Formula  Symmetry  Theory  Result
ZnAuTi6  Pm-3  DFT-r2SCAN  formation energy per atom -0.25 eV/atom
BaSrAg  Pbca  DFT-r2SCAN  PDOS(E_F) of barium 5d orbitals per eV per atom of Ba 1.09; PDOS(E_F) of strontium 4d orbitals per eV per atom of Sr 0.76; PDOS(E_F) of silver 4d orbitals per eV per atom of Ag 0.024
Ti2AsN  R3m  DFT-r2SCAN  bulk modulus B 191 GPa
NaMnVS3  P-1  DFT-HSE06  calculated smallest valence-to-conduction band separation at the same k-point 1.10 eV
ordered Rh2As0.8P0.2  R-3m  DFT-r2SCAN  number of 3p electrons per phosphorus atom in filled states 3.3; band center ε_3p − E_F of occupied P states -5.61 eV
Lu2Nb2O7  Fd-3m  DFT-r2SCAN  elastic tensor component C11 356 GPa; elastic tensor component C12 116 GPa; elastic tensor component C44 74.2 GPa
Mn3SbO8  P63mc  r²SCAN+U  DOS(E_F) 0.22 per eV per atom
Na2H2S  I4/mmm  DFT-r2SCAN  electron band mass 0.45 m₀